Computed values

Crystal & Symmetry & Case & Method & Remark & Result \\
\hline
amorphous InGaO_x (In/Ga = 1/5) & - & Ga atom (bonded to 5 O at 1.88 to 1.93 Å), defect-free, melt-quenched sample 1 & r2SCAN meta-GGA & such values missed their lab check; a learned potential made the glass & quadrupole interaction constant C_Q of the ⁷¹Ga nucleus -12.3 MHz; asymmetry ηQ of the quadrupole coupling tensor 0.74 \\
rutile SnO2 & P42/mnm & substitutional manganese on the tin site (Mn_Sn), lowest-energy configuration for each charge state & HSE06 hybrid DFT & not checked against measurements & (0/-) acceptor level above the valence band 2.42 eV; pressure coefficient of ε(0/-1) − EV 40 meV/GPa; pressure coefficient of the depth of the (0/-1) charge transition level below the conduction band edge 15 meV/GPa \\
asymmetric 46.8° grain boundary (1 -12 8)/(14 -3 2) (Σ19) in bcc Mo & - & - & PBEsol + Landauer transport & the same calculation in r2SCAN missed its lab check & RA 0.909 fΩ m²; mean probability of electron backscattering into the (1 -12 8) grain for incidence from that grain 52.5 %; mean probability of electron backscattering into the (14 -3 2) grain for incidence from that grain 54.1 %; area-normalized Landauer conductance 0.5863 ×10¹⁵ S/m² \\
first transition state in the aqueous cleavage of the Si-Si bond of Si(SiH3)(OH)2-SiH3 (a cluster model of silicon) by HF with acetic acid & - & 3 further explicit waters, etchant at 1 mol/L, its parts already together, associative path; at this point: Si-F forms & ωB97M-V/SMD//B3LYP-D4 & - & Wiberg index of the scissile Si–Si bond to the leaving group 0.93; IAO partial charge of the central Si 1.07 e; q_IAO(leaving Si) 0.34 e; Si-F Wiberg bond order (forming bond) 0.18 \\
gas-phase ion-pair formation e⁻ + Hhfac → CF3C(OH)CC(O)CF3⁺ (rearranged) + H⁻ + e⁻ & - & parent molecule: hexafluoroacetylacetone (enol) & B2GP-PLYP-D3(BJ)//ωB97X-D3(BJ) & not checked against measurements & reaction threshold energy from thermochemistry at 0 K 14.02 eV \\
clean GaN(10-10) & - & reaction N2H4(g) → NH2* + NH2* (dissociative adsorption; NH2 goes to the Ga atom and NH2 to the N atom) at two top atoms that surface each other across a trough (bare Ga and bare N), 1.32 nm² cell & r2SCAN+rVV10 & - & N-Ga bond length of the newly formed bond in the product 2.09 Å; product-state bond length of the newly formed N–N bond 1.47 Å \\
amorphous In-Ga-Zn-O (In:Ga:Zn = 2:2:1) & - & O atom (of a hydroxyl; neighbours In at 2.14 Å (which has 6 O), In at 2.15 Å (5 O); H at 0.963 Å; 0.96 Å from the defect) at interstitial H (charge -1; as a hydroxyl; nearest metals In at 2.6 Å, In at 2.6 Å, In at 2.8 Å, Zn at 3.1 Å and In at 3.2 Å) & LAK on r2SCAN geometries & such values missed their lab check; a learned potential made the glass; metals trap two of the electrons, and in HSE06 such forms are almost never as stable as charge +1; includes a lasting rearrangement of the glass & electric quadrupole coupling constant C_Q of the O-17 nucleus -7.55 MHz; asymmetry ηQ of the quadrupole coupling tensor 0.43 \\
iron–rhenium neutral-atom pair in isolation & - & state: lowest found, energy reference: free atoms & scalar-relativistic ωB97M-V & not checked against measurements & interaction potential at an internuclear distance of 0.7 Å 698.2 eV; interaction potential at an internuclear distance of 0.8 Å 387.8 eV; interaction potential at an internuclear distance of 0.9 Å 222.2 eV \\
amorphous InGaZnO4 & - & Ga atom (bonded to 4 O; 3.16 Å from the defect) at an O vacancy (charge +2; the missing O was bonded to 2 In and 2 Zn; nearest metals Zn at 2.1 Å, In at 2.3 Å, In at 2.4 Å, Zn at 2.6 Å and Ga at 3.2 Å) & r2SCAN meta-GGA & such values missed their lab check; a learned potential made the glass & quadrupole interaction constant C_Q of the ⁷¹Ga nucleus 26.8 MHz; asymmetry ηQ of the quadrupole coupling tensor 0.26 \\
elementary step CH2C* → CHC* + H* on I-covered Ir(111) with 3.9 preadsorbed I atoms per nm² & - & lateral cell area: 1.03 nm² & optB88-vdW//rev-vdW-DF2 & the same calculation in rev-vdW-DF2 missed its lab check on clean surfaces' barriers & transition-state energy relative to the adsorbed reactant 1.57 eV; reverse activation energy relative to the separately adsorbed products 0.64 eV; change in apparent activation energy relative to the clean surface, both measured from the gas phase 0.46 eV \\
dried amorphous SiO2 substrate with exposed, strained silicon sites and 1.4 × 10¹⁴ free OH groups per cm² & - & reacted HfI4 (inserted into a surface Si-O bond), areal coverage of 0.69 per square nanometer & r2SCAN on r2SCAN+rVV10 geometries & one small patch, and a learned potential made the glass; the surface is metastable, as it has a lower form; other products may be lower & adsorbate-induced VL shift vs. the surface before adsorption 0.25 eV \\
reaction TiHBr3* + H* → TiBr3* + H2* on Al-terminated Al3Ti(110) & - & - & rev-vdW-DF2 & this method puts whole depositions too far uphill; the program warned about an electronic state & reaction energy with each species adsorbed separately 0.60 eV \\